First-principles data

tetragonal Rh2ZnIn in P4/mmm, No. 123; optB88-vdW; electronic DOS in a window of about ±0.2 eV centered on the Fermi energy 0.345 states/eV per atom; Fermi velocity averaged over the Fermi surface 5.759 10⁵ m/s
tetragonal In2SiO in I-42d, No. 122; PBEsol; electronic DOS in a window of about ±0.2 eV centered on the Fermi energy 0.099 states/eV per atom; G_VRH 18.84 GPa; E_VRH 52.02 GPa; stiffness matrix element C11 80.18 GPa; stiffness matrix element C12 67.49 GPa; stiffness matrix element C13 65.32 GPa
SrPtGa3 in I4mm; HSE06; electronic DOS in a window of about ±0.2 eV centered on the Fermi energy 0.338 states/eV per atom
rhombohedral Hf2V3Co in R-3m, No. 166, uniaxially strained by +2% along [11-20]; optPBE-vdW; electronic DOS in a window of about ±0.2 eV centered on the Fermi energy 0.857 states/eV per atom; elastic strain energy 2.654 meV atom⁻¹; σ_uniaxial (tensile > 0) 2.837 GPa